First-principles data

| Crystal | Space group | Method | Result |
|---|---|---|---|
| Ba-Rh-Au compound Ba4RhAu | No. 15 | r²SCAN+rVV10 | states at the Fermi level per eV per atom of its element (Ba 5d) 0.55; states at the Fermi level per eV per atom of its element (Rh 4d) 0.10; states at the Fermi level per eV per atom of its element (Au 5d) 0.012 |
| Zr-Mn-Pd compound Zr3Mn2Pd | No. 123 | r²SCAN | resistivity times mean free path along worst axis 13.0 ×10⁻¹⁶ Ω m²; spin polarisation of current 30 % |
| palladium indium antimonide PdIn6Sb2 | No. 189 | r²SCAN+rVV10 | permittivity at 633 nm (ε1) -26; permittivity at 633 nm (ε2) 30 |
| MnAuTe4 | C2/m | r²SCAN+rVV10 | states at the Fermi level 0.38 per eV per atom |
| Li3Mg5PbSb3 | R3m | r²SCAN shifted to the HSE06 gap + spin-orbit coupling | refractive index at 589 nm (across c) 3.98; refractive index at 589 nm (along c) 3.89 |
| C10H18O3 | P-1 | r²SCAN+rVV10 | electron mass (at 14° from [1−10]) 2.5 m_e; electron mass (at 8° from [110]) 12 m_e |
| Zr-Mo-Cr compound ZrMoCr4 | No. 216 | r²SCAN | unscreened plasma energy of free electrons 2.88 eV; lowest plasmon 10.49 eV; sunlight absorbed by an opaque piece 37 %; daylight through a 10 nm film 10 %; mean interband ε2 from 800 to 2500 nm 47 |
| La-Tl compound La3Tl5 | No. 63 | r²SCAN | states at the Fermi level 0.60 per eV per atom |